| Crystal | System | Functional | Remark | Result |
|---|---|---|---|---|
| bare θ-TaN(0001), ending in Ta | surface Ta atom (bonded to 3 N, and to O and Mo of the adsorbate; level with the adsorbate-free surface's top heavy atom; one of 2 alike) beside reacted MoO2Cl2 (split into ClMo (on Ta), 2 × O (on Ta) and Cl (on Ta)), adsorbate coverage of 1.12 per nm² | r²SCAN ΔSCF on r²SCAN+rVV10 geometries | its lab check passed, but had no case like this; the surface is metastable, as it has a lower form; other products may be lower | Ta 4f7/2 CLS relative to the substrate component -0.80 eV; Ta 4f7/2 CLS in the initial-state approximation, relative to the substrate peak -0.59 eV; ΔBE_final(Ta 4f7/2) vs. substrate peak -0.21 eV |
| pristine β-Si<sub>3</sub>N<sub>4</sub>(0001) | Ta atom (bonded to 4 N and H, and to N of the surface) of intact adsorbed Ta(NtBu)(NEt2)3, adsorbate coverage of 0.67 per nm² | HSE06 ΔSCF on r²SCAN+rVV10 geometries | not checked against measurements; the surface is metastable, as it has a lower form; less sure for a transition metal in a compound | core-level Ta 4f7/2 binding-energy shift (relative to Ta bonded to 4 N in gaseous Ta(NtBu)(NEt2)3) 1.83 eV |
| ZrO<sub>2</sub>(-111) (monoclinic, hydroxylated, bridging OH at 4.5 nm⁻²) | Ta atom (in Cl4Ta; bonded to 4 Cl, and to 2 O of the surface) of the adsorbed product of the step O-H* + TaCl5 → O-TaCl4* + HCl, adsorbate coverage of 0.75 per nm² | HSE06 ΔSCF on r²SCAN+rVV10 geometries | not checked against measurements; the product may have lower forms; less sure for a transition metal in a compound | Ta 4f7/2 binding energy shift relative to Ta bonded to 5 Cl in gas-phase TaCl<sub>5</sub> -2.81 eV |
| bare AlN(10-10) | Ta atom (in C8H24N4Ta; bonded to 4 N, and to N of the surface) of reacted Ta(NMe2)5 (split into C8H24N4Ta (on Al and N) and C2H6N (on Al)), coverage 0.59 per nm² | HSE06 ΔSCF on r²SCAN+rVV10 geometries | not checked against measurements; other products may be lower; less sure, as electrons probably drifted into a level that the hole pulls down; less sure for a transition metal in a compound | Ta 4f7/2 core-level shift vs. Ta bonded to 5 N in gas-phase pentakis(dimethylamido)tantalum 1.70 eV |
| Si(111) surface with each outermost Si atom capped by one H atom | Ta atom (bonded to 5 F and H) of intact adsorbed TaF5, adsorbate coverage of 0.87 per nm² | HSE06 ΔSCF on r²SCAN+rVV10 geometries | not checked against measurements; less sure, as electrons probably drifted into a level that the hole pulls down; less sure for a transition metal in a compound | Ta 4f7/2 binding energy shift relative to Ta bonded to 5 F in gas-phase TaF<sub>5</sub> -2.64 eV |
| α-cristobalite SiO<sub>2</sub> (101) with silanol number α<sub>OH</sub> = 4.9 nm⁻² (single silanols) | Ta atom (bonded to 5 Br, and to O of the surface) of intact adsorbed TaBr5, adsorbate coverage of 0.61 per nm² | r²SCAN ΔSCF on r²SCAN+rVV10 geometries | not checked against measurements; less sure for a transition metal in a compound | Ta 4f7/2 binding energy shift relative to Ta bonded to 5 Br in gas-phase TaBr<sub>5</sub> -0.83 eV; Ta 4f7/2 binding-energy shift excluding final-state relaxation, relative to Ta coordinated to 5 Br in gaseous TaBr<sub>5</sub> -0.15 eV; screening term in ΔE<sub>B</sub>(Ta 4f7/2) relative to Ta bound to 5 Br in TaBr<sub>5</sub>(g) -0.68 eV |